Task: estimate the DFT-PBE result for a chalcopyrite copper gallium diselenide(110) slab (7.9 Å thick film).
Answer: computed smallest direct gap 1.125 eV
Experimentally, bulk CuGaSe2 (I-42d) has a band gap of 1.6 eV.